{"compound": "CH4 on the Al-terminated (10-11) surface of Ni2Al3", "method": "r2SCAN+rVV10//rev-vdW-DF2", "remark": "the same calculation in rev-vdW-DF2 missed its lab check on binding energies", "harmonic Gibbs free energy of adsorption at 10 Pa and 200 °C [eV]": 0.64, "harmonic Gibbs free energy of adsorption at 10 Pa and 300 °C [eV]": 0.78, "harmonic Gibbs free energy of adsorption at 10 Pa and 400 °C [eV]": 0.93}
{"compound": "gaseous Fe(CO)3(PH3)", "system": "name: tricarbonyl(phosphine)iron", "method": "binary-encounter-Bethe (BEB) theory on Hartree-Fock orbitals with an ωB97M-V threshold", "remark": "not checked against measurements; a ground state's spin is unsure", "ionization rate constant K_iz for Maxwellian electrons at T_e = 2 eV [m³/s]": 6.1e-16, "ionization rate constant K_iz for Maxwellian electrons at T_e = 3 eV [m³/s]": 3.2e-15, "ionization rate constant K_iz for Maxwellian electrons at T_e = 5 eV [m³/s]": 1.7e-14}
{"compound": "m-HfO2", "system": "tungsten dopant on a hafnium site complexed with a tin dopant on a hafnium site, charge +1, spin 1/2, about C1 symmetry, nucleus: Hf with 7 O at 2.03 to 2.23 Å, 3.43 Å from the atom with the most spin", "method": "DD-PBE0 on HSE06 geometries", "remark": "hardly checked against measurements for such a metal; the isotropic part lacks core polarization", "Hf-177 isotropic HFCC [MHz]": 26.4, "¹⁷⁷Hf dipolar HFC A_dip (A∥ = A_iso + 2A_dip) [MHz]": 0.99}
{"compound": "otherwise H-terminated 4H-SiC(0001) with bilayer steps", "system": "reaction SiH3CH3(g) → SiH2CH3* + H* (dissociative adsorption) at two neighbouring atoms of a step's edge (bare C and bare C), slab model with a 2.62 nm² lateral cell", "method": "rev-vdW-DF2//r2SCAN+rVV10", "remark": "not checked against measurements", "adsorption energy before reaction, E(adsorbed) − E(separated) [eV]": -0.29, "reaction energy ΔE, separated reactants → product [eV]": -3.85}
{"compound": "the gas-phase insertion TaBr5 + GeH2 → Ta(GeH2Br)Br4", "method": "ωB97X-D3(BJ)", "remark": "the bond is only partly broken in the product", "ΔS of reaction at 1 bar and 298 K [J/(mol K)]": -159.3, "reaction zero-point energy change ΔE_ZPE [kJ/mol]": 14.6}
{"compound": "Ti3AlC(001)/m-HfO2(001)/Ti3AlC(001) stack", "system": "Ti atom (bonded to 1 C at 2.08 Å, 4 Al at 2.77 to 2.92 Å and 4 Ti at 2.88 to 2.98 Å; 3.3 Å from the defect's centre; 4.1 Å into the electrode from the electrode's outer plane) at Cl on C's site (0.8 Å into the electrode from the electrode's outer plane) in a stack", "method": "PBEsol ΔSCF on r2SCAN geometries", "remark": "atoms' shifts narrowly missed their lab check; one small model of the interface; includes a wider rearrangement of the stack; the stack's own moments are left out", "Ti 2p3/2 BE (vs. E_F, calibrated to one measured line) [eV]": 454.51, "E_B(Ti 2p) − mean E_B(Ti 2p, defect-free electrode interior) [eV]": -0.08, "initial-state contribution to the Ti 2p core-level shift relative to the mean line position inside the electrode without the defect [eV]": -0.03, "final-state contribution to the Ti 2p core-level shift relative to the mean line inside the electrode without the defect [eV]": -0.05}
{"compound": "one Y atom on free-standing monolayer 1H-MoS2 with Re in place of one Mo", "method": "HSE06+rVV10 on r2SCAN+rVV10 geometries", "remark": "the same calculation in r2SCAN+rVV10 missed its lab check", "saddle-point energy for permeation relative to the free atom [eV]": -0.35, "energy at the through-sheet saddle point with respect to an adatom on the defect-free sheet [eV]": 2.24}
{"compound": "aqueous cleavage of the Si-O bond of Si(CH3)(OH)2-OSiH3 (a cluster model of a low-k organosilicate) by acetic acid", "system": "1 M etchant, 3 more waters treated explicitly, associative channel", "method": "ωB97M-V/C-PCM//B3LYP-D4", "remark": "this method missed its lab check; the change with temperature is unreliable", "log10 of the Eyring rate constant per bond (s⁻¹) at 80 °C and 1 M etchant": -1.2}